Computed values

- La8Ag2Al (C2/m): r²SCAN ρ × λ (worst axis) 30.9 ×10⁻¹⁶ Ω m²